Simulation summary

When a nanosheet of Zr3SnS8 is calculated with hybrid DFT (HSE06), the calculated band gap is 0.89 eV.
When HfZrSe4 (No. 11) (uniaxial ε_[100] = -3%, ε_⊥ = 0) is calculated with DFT (PBE), the calculated band gap is 0.53 eV.
When NbW6 (No. 69) (uniaxial ε_[001] = +1%, ε_⊥ = 0) is calculated with DFT (PBE), the calculated band gap is 0.00 eV.
When MoAl3 (No. 123) (at the lattice parameters of CoAl3) is calculated with revTPSS, the calculated band gap is 0.00 eV. When unstrained MoAl3 (phase not stated) is measured, the band gap is 0 eV (metallic, no gap).